First-principles data

We ran r²SCAN on hexagonal Co3 P4 Ru3 Sc1 (P-6m2, hexagonal) and found that its nearest-neighbour Co–P distance is 2.20 Å, its nearest-neighbour Ru–P distance is 2.28 Å and its nearest-neighbour Sc–P distance is 2.77 Å.

We ran r²SCAN on HfZr (P-6m2) and found that its nearest-neighbour Hf–Zr distance is 3.16 Å.

We ran r²SCAN on orthorhombic Mn1 Si1 Tb1 (Pnma, orthorhombic) and found that its nearest-neighbour Mn–Si distance is 2.55 Å and its nearest-neighbour Tb–Si distance is 2.99 Å.

When V4MnRu3 (P4/mmm) is calculated with r²SCAN, the nearest-neighbour V–Mn distance is 2.56 Å and the nearest-neighbour V–Ru distance is 2.58 Å.

We ran r²SCAN+rVV10 on ZrSe2I2 (C2/m) and found that its shortest Se–Se distance is 2.33 Å, its nearest-neighbour Zr–Se distance is 2.74 Å and its nearest-neighbour Zr–I distance is 2.95 Å.

We ran r²SCAN on tetragonal In1 Rh4 Sc5 (P4/mmm, tetragonal) and found that its nearest-neighbour Sc–Rh distance is 2.77 Å and its nearest-neighbour Sc–In distance is 3.13 Å.

We ran r²SCAN on tetragonal Mg2 Sn2 Y1 (P4/mmm, tetragonal) and found that its shortest Sn–Sn distance is 2.76 Å, its nearest-neighbour Mg–Sn distance is 2.90 Å and its nearest-neighbour Y–Sn distance is 3.40 Å.

When CuFe2Rh3S8 (R3m) is calculated with r²SCAN, the nearest-neighbour Cu–S distance is 2.25 Å, the nearest-neighbour Fe–S distance is 2.27 Å and the nearest-neighbour Rh–S distance is 2.36 Å.

We ran r²SCAN on Mn3Pd4Zn (I4/mmm) and found that its nearest-neighbour Mn–Pd distance is 2.67 Å and its nearest-neighbour Pd–Zn distance is 2.67 Å.

When tetragonal Ca1 Ga2 Pd4 (P42/mnm, tetragonal) is calculated with r²SCAN, the nearest-neighbour Pd–Ga distance is 2.53 Å and the nearest-neighbour Ca–Ga distance is 3.04 Å.

When orthorhombic Rb2RuO4 (rubidium ruthenate) (Pnma, orthorhombic) is calculated with r²SCAN, the nearest-neighbour Ru–O distance is 1.76 Å and the nearest-neighbour Rb–O distance is 2.78 Å.

When orthorhombic Au2 Mg3 Zr1 (Pmc21, orthorhombic) is calculated with r²SCAN, the nearest-neighbour Mg–Au distance is 2.72 Å and the nearest-neighbour Zr–Au distance is 2.91 Å.

We ran r²SCAN+rVV10 on CsZnAlAs2 (Cmme) and found that its nearest-neighbour Zn–As distance is 2.31 Å, its nearest-neighbour Al–As distance is 2.51 Å and its nearest-neighbour Cs–As distance is 3.69 Å.

We ran r²SCAN on tetragonal B1 La2 Mg2 Rh4 (I4/mmm, tetragonal) and found that its nearest-neighbour Rh–B distance is 2.11 Å, its nearest-neighbour Mg–B distance is 2.49 Å and its nearest-neighbour La–Rh distance is 3.01 Å.

When SrSe4Br6 (P-1) is calculated with r²SCAN+rVV10, the shortest Se–Se distance is 2.37 Å, the nearest-neighbour Se–Br distance is 2.54 Å and the nearest-neighbour Sr–Br distance is 2.96 Å.

When Ba3Hg10In (Immm) is calculated with r²SCAN, the shortest Hg–Hg distance is 2.89 Å, the nearest-neighbour Hg–In distance is 3.05 Å and the nearest-neighbour Ba–Hg distance is 3.51 Å.

We ran r²SCAN on tetragonal B2 Cr2 Fe1 (P4/mbm, tetragonal) and found that its shortest B–B distance is 1.78 Å, its nearest-neighbour Cr–B distance is 2.18 Å and its nearest-neighbour Fe–B distance is 2.21 Å.

When Ni8Pt6Al (P-1) is calculated with r²SCAN, the nearest-neighbour Pt–Al distance is 2.55 Å, the shortest Ni–Ni distance is 2.56 Å and the nearest-neighbour Ni–Pt distance is 2.56 Å.

We ran r²SCAN on hexagonal B2 Ir3 Np1 (P6/mmm, hexagonal) and found that its nearest-neighbour Ir–B distance is 2.21 Å and its shortest Np–Np distance is 3.04 Å.

When monoclinic As3 Ba1 Be1 Pa1 (P21/m, monoclinic) is calculated with r²SCAN+rVV10, the nearest-neighbour Be–As distance is 2.29 Å, the nearest-neighbour Pa–As distance is 2.79 Å and the nearest-neighbour Ba–As distance is 3.31 Å.

When monoclinic Bi1 Os1 Se1 (P21/c, monoclinic) is calculated with r²SCAN, the nearest-neighbour Os–Se distance is 2.45 Å and the nearest-neighbour Bi–Os distance is 2.74 Å.

We ran r²SCAN on cubic Ca1 In1 La1 Zn1 (F-43m, cubic) and found that its nearest-neighbour Ca–In distance is 3.31 Å, its nearest-neighbour Ca–Zn distance is 3.31 Å and its nearest-neighbour La–Zn distance is 3.31 Å.

When Y2Cu3Ga5 (Ibam) is calculated with r²SCAN, the nearest-neighbour Cu–Ga distance is 2.35 Å and the nearest-neighbour Y–Ga distance is 2.99 Å.

We ran r²SCAN on tetragonal Ag1 Co2 Y2 (P4/mbm, tetragonal) and found that its shortest Co–Co distance is 2.27 Å, its nearest-neighbour Y–Co distance is 2.84 Å and its nearest-neighbour Co–Ag distance is 2.96 Å.